Simulation summary

[r²SCAN] ordered Ta0.25Nb0.75Co3 (Pmm2), -3.6% uniaxial deformation along [010]: density of states N(E) averaged over approximately EF ± 0.4 eV = 0.885 states/eV per atom, energy difference ΔE with respect to the unstrained lattice = 18.90 meV per atom, applied uniaxial stress (σ > 0 for tension) = -14.66 GPa
[r²SCAN] Ta6C5 (C2/m), keeping the Mo6C5 lattice: density of states N(E) averaged over approximately EF ± 0.4 eV = 0.283 states/eV per atom